When RbNaMg2As2 in P4mm, No. 99 is calculated with r²SCAN, the heat of formation is -0.79 eV/atom. When BaMgTe2 in Cmcm is calculated with HSE06, the heat of formation is -1.49 eV/atom. When CrNi5 in Cmmm, No. 65 is calculated with SOGGA, the heat of formation is 0.00 eV/atom. When CsBiF4 in P4/mmm, No. 123 is calculated with HSE06, the heat of formation is -2.59 eV/atom. When Ga5N4P in Imm2, No. 44 is calculated with PET-OMAD-S (machine-learned potential), the heat of formation is -0.45 eV/atom. We ran LDA on Pb4S2SeTe in I-4m2 and found that its heat of formation is -0.48 eV/atom. We ran GGA-PBEsol on ordered Hf0.5Zr2.5N in C2, No. 5 and found that its heat of formation is -1.03 eV/atom. We ran GGA-PBEsol on Bi2Ti4O11 in C2/m, No. 12 and found that its heat of formation is -2.60 eV/atom. We ran HSE06 on CdZn4Al2 in C2/m, No. 12 (remark: doubtful: it includes the strain energy of another functional's geometry) and found that its heat of formation is 0.11 eV/atom. We ran LDA on Cd3HgS3Se in Amm2, No. 38 (remark: doubtful: it includes the strain energy of another functional's geometry) and found that its heat of formation is -0.53 eV/atom. We ran HSE06 on Ta2WNbC2 in Pm, No. 6 (remark: doubtful: it includes the strain energy of another functional's geometry) and found that its heat of formation is -0.58 eV/atom. We ran r2SCAN-L on Zr2C in P-31m, No. 162 (remark: doubtful: it includes the strain energy of another functional's geometry) and found that its heat of formation is -0.62 eV/atom.